Computed values

formula  symmetry  system  functional  remark  surface energy [J m⁻²]  observed
InIrY2  P4/mmm  (110) facet, 9.7 Å thick  r²SCAN+SOC  doubtful: it includes the strain energy of another functional's geometry  1.06  -
Ag2BaGa2Mg2  R-3m  (10-11) facet, 7.8 Å thick  hybrid DFT (HSE06)  doubtful: it includes the strain energy of another functional's geometry  0.90  -
Co3Ga4Mn  P4/mmm  (110) facet, 5.9 Å thick  DFT (PBEsol)  -  1.80  -
Al3Co4Ta  I4/mmm  (100) facet, 6.1 Å thick  EAM (force field)  -  1.50  -
Al2O5V  Cmcm  (010) facet, 9.3 Å thick  DFT (r2SCAN)  -  1.18  -
AgAl3Ni2  P4/mmm  (110) facet, 4.1 Å thick  DFT (LDA)  doubtful: it includes the strain energy of another functional's geometry  1.78  -
RuB (ruthenium monoboride)  Immm  (010) facet, 9.8 Å thick  hybrid DFT (HSE06)  doubtful: it includes the strain energy of another functional's geometry  3.42  -
IrAlF6  R-3  (10-10) surface, 7.1 Å film  vdW-DF2  doubtful: it includes the strain energy of another functional's geometry  1.21  -
Cd4MgS2Te3  R3m  (11-20) facet, 4.4 Å thick  PET-OMAD-S+D3(BJ) (machine-learned potential)  -  0.44  -
AuBaMg  P4/nmm  (101) facet, 4.0 Å thick  DFT (PBEsol)  -  0.69  -
FIRb  I4/mmm  (101) facet, 8.1 Å thick  DFT (r2SCAN)  -  0.16  -
CaPtPdIn  F-43m  (110) surface, 7.1 Å film  DFT (r2SCAN)  -  0.78  -
HLaO  F-43m  (110) facet, 7.9 Å thick  HSE12s  doubtful: it includes the strain energy of another functional's geometry  0.76  -
Au4Sn2Bi3  C2/m  (010) surface, 6.3 Å film  hybrid DFT (HSE06)  doubtful: it includes the strain energy of another functional's geometry  0.48  -
Ca3N6YZr2  C2/m  (010) facet, 10.0 Å thick  DFT (PBEsol)  -  2.04  -
S5SeZn6  C2  (100) facet, 11.5 Å thick  DFT (PBEsol)  -  0.53  -
IrAu8  I4/mmm  (110) surface, 12.2 Å film  PET-MAD-S 1.6 (machine-learned potential)  -  1.14  -
α-hafnium  -  (0001) facet, 12.5 Å thick  DFT (r2SCAN)  -  1.96  -
Ag2Se (silver selenide)  Pnma  (010) facet, 7.2 Å thick  r²SCAN+D3(BJ)-ATM  -  0.61  -
Ru2TaTi3  P4/mmm  (110) facet, 8.6 Å thick  hybrid DFT (HSE06)  doubtful: it includes the strain energy of another functional's geometry  2.62  -
Co2LaP2  P4/nmm  (100) facet, 8.0 Å thick  DFT (r2SCAN)  -  1.30  -
Al2Pd5Y  I4/mmm  (100) facet, 4.1 Å thick  BEEF-vdW  doubtful: it includes the strain energy of another functional's geometry  1.45  -
Al2PdPt8  C2/m  (100) facet, 13.3 Å thick  optB88-vdW  doubtful: it includes the strain energy of another functional's geometry  2.07  -
CdO (cadmium oxide)  P63/m  (10-10) facet, 19.7 Å thick  DFT (r2SCAN)  -  0.88  CdO (Fm-3m): mean surface energy 0.5 J/m² (rough surface enthalpy from heat of dissolution of powder, heat of solution calorimetry)
CaMnSb2  P4/nmm  (101) surface, 4.0 Å film  DFT (r2SCAN)  not the ground state; doubtful: it includes the strain energy of another functional's geometry  0.56  -
Ti4C2O  C2/m  (001) surface, 9.2 Å film  DFT (PBEsol)  -  2.42  -
Sc5ZrP6  C2/m  (010) surface, 5.6 Å film  DFT (r2SCAN)  -  1.72  -
BaCuSe3Y  P21/m  (010) facet, 4.1 Å thick  r²SCAN+SOC  doubtful: it includes the strain energy of another functional's geometry  0.55  -
Co3PdNi  Cmcm  (001) surface, 8.1 Å film  SevenNet-0 (machine-learned potential)  -  1.61  -
Ir2PdGa3  P4/mmm  (110) surface, 8.2 Å film  hybrid DFT (HSE06)  doubtful: it includes the strain energy of another functional's geometry  1.58  -
Fe2O3 (ferric oxide)  R-3c  (0001) facet, 6.6 Å thick  WC  doubtful: it includes the strain energy of another functional's geometry  1.75  Fe2O3 (R-3c): mean surface energy 1.35 J/m² (300 K)
BaSSe2  P-421m  (100) facet, 7.1 Å thick  PBEsol+D3(BJ)  doubtful: it includes the strain energy of another functional's geometry  0.60  -